{"compound": "rhombohedral BaAu6Ge", "space_group": "R-3m, rhombohedral", "system": "(10-10)-oriented surface, thickness t = 9.8 Å", "method": "DFT-HSE06", "density of states within about 0.2 eV of the Fermi level [states/eV per atom]": 0.229}
{"compound": "akimotoite (magnesium metasilicate)", "system": "Mo_Mg defect, substituted fraction x = 1/8", "method": "LAK", "net spin moment of the cell [μB]": 2, "largest spin moment on one atom [μB]": 1.707}
{"compound": "rhombohedral ScPt3Ga3", "space_group": "R-3, rhombohedral", "system": "(10-11)-oriented surface, thickness t = 11.0 Å", "method": "optPBE-vdW", "computed band gap [eV]": 0.00}
{"compound": "rhombohedral Hf2NiAl3", "space_group": "R-3m, rhombohedral", "system": "Mn_Hf defect, substituted fraction x = 1/8", "method": "DFT-PBEsol", "density of states within about 0.4 eV of the Fermi level [states/eV per atom]": 0.766, "spin polarisation near the Fermi level [%]": -7.17}
{"compound": "LiCNS", "space_group": "Pnma", "system": "(010) surface, 3.6 Å film", "method": "PBEsol+D3(BJ)", "remark": "doubtful: it includes the strain energy of another functional's geometry", "surface energy [J/m²]": 0.33}
{"compound": "trigonal Cu3Ru3Nb2", "space_group": "P-3m1, trigonal", "method": "DFT-r2SCAN", "volume [Å³ per atom]": 14.1}
{"compound": "tetragonal CsRh2As2", "space_group": "I4/mmm, tetragonal", "system": "(1 0 1)-oriented surface, thickness t = 3.8 Å", "method": "DFT-r2SCAN", "work function [eV]": 3.91}
{"compound": "monoclinic Sc8AlInSe2S4", "space_group": "C2/m, monoclinic", "method": "DFT-r2SCAN", "density [g/cm³]": 4.134, "mean distance to the nearest neighbour [Å]": 2.647, "lattice constant a [Å]": 13.37, "lattice constant b [Å]": 7.387, "lattice constant c [Å]": 7.869, "β of the conventional cell [°]": 125.5}
{"compound": "rhombohedral Ta2BSe2", "space_group": "R-3m, rhombohedral", "method": "r2SCAN+D3(BJ)", "density of states within about 0.2 eV of the Fermi level [states/eV per atom]": 0.301}
{"compound": "trigonal TaNb3W2C3", "space_group": "P3m1, trigonal", "method": "DFT-HSE06", "density of states within about 0.4 eV of the Fermi level [states/eV per atom]": 0.303}
{"compound": "trigonal Y3NiAl3Ge2", "space_group": "P31m, trigonal", "method": "DFT-r2SCAN", "density of states within about 0.4 eV of the Fermi level [states/eV per atom]": 0.430}
{"compound": "tetragonal HfCu2", "space_group": "I4/mmm, tetragonal", "system": "(1 1 0)-oriented surface, thickness t = 11.5 Å", "method": "DFT-PBEsol", "surface energy [J/m²]": 1.70}
{"compound": "tetragonal Cs2TeCl4Br2", "space_group": "I4/mmm, tetragonal", "system": "neutral V_Cs defect, 36 atoms per supercell", "method": "DFT-r2SCAN", "mean outward shift of the defect site's first shell of neighbours [Å]": 0.051, "largest shift of a host atom [Å]": 0.087}
{"compound": "tetragonal Sc2SnS4", "space_group": "P4/mmm, tetragonal", "system": "N_S defect (next to 4 Sc and 2 Sn), doped with 12.5% nitrogen", "method": "optB88-vdW", "density of states within about 0.4 eV of the Fermi level [states/eV per atom]": 0.271}
{"compound": "hexagonal yttrium fluoroselenide", "space_group": "P63/mmc, hexagonal", "system": "(11-20)-oriented surface, thickness t = 5.9 Å", "method": "DFT-HSE06", "electron affinity [eV]": 3.32}
{"compound": "Ga3Al2NP4", "system": "(010) slab, about 8 Å thick, orientation given in the ordered crystal's axes, with arsenic in place of the outermost phosphorus", "method": "DFT-HSE06", "electron affinity [eV]": 3.74}
{"compound": "cubic YScIrZn", "space_group": "F-43m, cubic", "system": "(1 1 0)-oriented surface, thickness t = 7.1 Å", "method": "DFT-HSE06", "computed band gap [eV]": 0.00}
{"compound": "tetragonal TiTaSb", "space_group": "I4/mmm, tetragonal", "system": "neutral Ta_Ti defect, 30-atom supercell, elemental reference states", "method": "r2SCAN+SOC", "remark": "doubtful: it includes the strain energy of another functional's geometry", "formation energy [eV]": 1.09}
{"compound": "tetragonal lead diselenide", "space_group": "I4/mcm, tetragonal", "system": "Lu_Pb defect, doped with 12.5% lutetium", "method": "DFT-r2SCAN", "lattice constant a [Å]": 6.471, "lattice constant c [Å]": 7.659, "mean distance from the doped site to its 8 nearest neighbours [Å]": 2.981, "change in volume per atom [%]": -2.021}
{"compound": "monoclinic MgZnGeSiO6", "space_group": "Cc, monoclinic", "method": "DFT-PBEsol", "formation energy [eV per atom]": -2.28}
{"compound": "monoclinic PbSnSTe", "space_group": "Cm, monoclinic", "system": "(0 1 0)-oriented surface, thickness t = 4.3 Å", "method": "r2SCAN+rVV10", "ionization energy [eV]": 4.90}
{"compound": "rhombohedral Hf3Ti5N8", "space_group": "R-3m, rhombohedral", "system": "O_N defect (site 3 of 4), doped with 12.5% oxygen", "method": "WC", "density of states within about 0.4 eV of the Fermi level [states/eV per atom]": 0.409}
{"compound": "PdCuAl2", "space_group": "Fm-3m", "system": "(110) surface, 12.7 Å film", "method": "r2SCAN+SOC", "work function [eV]": 4.79}
{"compound": "rhombohedral La2Rh3Zn", "space_group": "R-3m, rhombohedral", "system": "neutral H_i defect, 24-atom supercell, elemental reference states", "method": "BEEF-vdW", "remark": "doubtful: it includes the strain energy of another functional's geometry", "formation energy [eV]": 0.18}